[PBE] Li2N2S3O3 (space group C2): calculated energy band gap = 0.36 eV
[HSEsol] C (space group R-3m), sheet, 4 layers: calculated energy band gap = 0.00 eV; vs experiment: C (graphene): band gap = 0.0 eV (monolayer, large-area graphene, zero-gap)